First-principles data

[PBE] B2 nickel monoaluminide [Pm-3m, no. 221], on the lattice of IrAl: incompressibility = 88 GPa [observed: unstrained NiAl (Pm-3m): bulk modulus 166 GPa]
[PBEsol] In2Ga3AlAs6 [Cm, no. 8], +0.5% biaxial strain in the (001) plane: maximum distance from In to its first-shell neighbors = 2.626 angstrom, perpendicular strain ε⊥ along the (001) normal = -0.400 %
[LDA] Si2CGe [P3m1, no. 156], -2% biaxial strain in the (10-10) plane: density of states within about 0.2 eV of the Fermi energy = 0.216 states/eV per atom, strain energy per atom = 8.822 meV per atom, mean in-plane stress σ∥ (positive = tensile) = -5.159 GPa
[PBE] Zr3HfO8 [I-42m, no. 121] (remark: doubtful: it includes the strain energy of another functional's geometry): ΔE relative to the P-4m2 configuration = -0.727 meV per atom